Calculated properties

indium gallium aluminum nitride InGa6AlN8 in Pm by DFT (PBEsol) -> shortest center-to-vertex distance in the In coordination polyhedron 2.093 Å, maximum first-shell bond length around indium 2.136 Å
bismuth iodide BiI3 in P-31m by DFT-LDA -> hole effective mass (harmonic mean over directions) 1.252 m₀
titanium molybdenum aluminum carbide TiMoAlC in P-3m1, pressurized to 2 GPa by r2SCAN meta-GGA -> computed energy gap 0.00 eV
GaBP2 in P-4m2, ordered Pmm2 structure with 33% unlike-atom pairs by DFT (PBE) -> total-energy difference E − E(ordered P-4m2) 0.000 meV per atom